Task: estimate the MACE-MPA-0 (machine-learned potential) result for Bi4Lu2O9 (C2/m).
Answer: G_VRH 23.02 GPa, polycrystalline Young's modulus (Hill) 63.28 GPa, VRH Poisson's ratio 0.375, polycrystalline longitudinal sound velocity 3.521 km/s, aggregate shear-wave velocity V_S 1.576 km/s and elastic-constant Debye temperature T_D 210.5 K

Task: estimate the DFT-HSE06 result for Al4GaP4As (R3m).
Answer: computed lowest direct bandgap 2.762 eV

Q: What does r2SCAN+rVV10 give for MgFeMnV (P-43m) (remark: doubtful)?
A: The mean atomic volume is 14.8 Å³/atom.

Q: What does WC give for HfZrAg (I4mm)?
A: The density of electronic states g(E) within roughly 0.2 eV on either side of the Fermi level is 0.520 states/eV per atom and the average Fermi velocity is 4.300 10⁵ m/s.

Q: What does MACE-MPA-0 (machine-learned potential) give for CdAg8 (I4/mmm)?
A: The mean atomic volume is 18.3 Å³/atom.

Q: What does DFT (LDA) give for 1T-vanadium(IV) sulfide (P-3m1) (at 4.5 GPa)?
A: The density of electronic states g(E) within roughly 0.2 eV on either side of the Fermi level is 0.645 states/eV per atom and the average Fermi velocity is 3.647 10⁵ m/s.

Q: What does DFT-PBEsol give for VNbTi2O8 (P2/m)?
A: The density of electronic states g(E) within roughly 0.4 eV on either side of the Fermi level is 0.359 states/eV per atom, the spin polarization near the Fermi level is 67.85 % and the maximum atom-resolved spin moment is 1.499 μ_B.

Task: estimate the r2SCAN+D3(BJ) result for ordered Ga0.875Al0.125S (P3m1) (+1% biaxial strain in the (0001) plane).
Answer: harmonic mean of the directional hole effective masses 0.605 mₑ, strain energy E_s 1.985 meV per atom and direction-averaged in-plane stress σ_ip (positive for tension) 1.452 GPa